Simulation summary

HSE06 run on La3Y3Bi3TeSe2 (Cm, monoclinic) finished: calculated band gap = 0.00 eV
r²SCAN-L run on Sr4PBiO (I4mm) finished: volume = 29.3 Å³/atom
PET-MAD-S 1.6+D3(BJ) (machine-learned potential) run on AgBC4N4 (P-43m), +2.25% uniaxial strain along [111] finished: volume = 18.6 Å³/atom
CHGNet 0.3.0 (machine-learned potential) run on YAgSeS (P3m1, trigonal), +1% (0001) biaxial strain, out-of-plane dimension fixed finished: energy relative to the unstrained cell = 1.565 meV/atom, mean in-plane stress, positive in tension = 0.955 GPa
r²SCAN-L run on Y2LiSi2 (P4/mbm, tetragonal), lattice fixed to that of Y2IrSi2 (remark: doubtful) finished: density of states within about 0.2 eV of the Fermi level = 0.466 states/eV per atom
r2SCAN run on LaPdMnGe2 (I-4m2), at 10 GPa finished: magnetic moment = 0.82 μB/atom
EAM (force field) run on hcp gold, +0.5% axial strain in the [11-20] direction finished: lowest optical phonon at the zone centre (negative if imaginary) = 51.25 cm⁻¹
r2SCAN run on Ga2GeS (R-3m, rhombohedral) finished: calculated band gap = 0.00 eV
HSE06 run on ordered In0.2Al0.8N (I-4m2, tetragonal) finished: bulk modulus = 197 GPa
HSE03 run on MoNiAl2 (Fm-3m, cubic), (001) plane strained biaxially by +2% finished: lowest optical phonon at the zone centre (negative if imaginary) = 177.7 cm⁻¹
MACE-MPA-0 (machine-learned potential) run on Ti3TaIn2 (P4/mmm, tetragonal), pressurized to 2.5 GPa finished: lowest optical phonon at the zone centre (negative if imaginary) = 84.83 cm⁻¹
HSE06 run on ordered Mg0.2Zn0.8Te0.8S0.2 (I-4, tetragonal) finished: formation energy = -0.74 eV/atom
AFQMC run on Al2O3 (R3m) finished: cohesive energy = 6.343 eV/atom [measured: Al2O3 (phase not stated): cohesive energy 3076 kJ/mol (298 K, enthalpy of atomisation at 298.15 K)]
r2SCAN run on Na6OTe2 (Fm-3m, cubic) finished: electron effective mass = 0.21 m_e
PBEsol run on CaMg2Hg2 (I4/mmm, tetragonal) finished: density of states within about 0.2 eV of the Fermi level = 0.513 states/eV per atom, elastic constant C11 = 41.10 GPa, elastic constant C12 = 46.74 GPa, elastic constant C13 = 39.35 GPa, elastic constant C33 = 83.21 GPa, elastic constant C44 = 19.23 GPa
HSE06 run on Sr2SnO2SeS (Cm, monoclinic), (100) plane strained biaxially by +0.5% finished: calculated band gap = 3.05 eV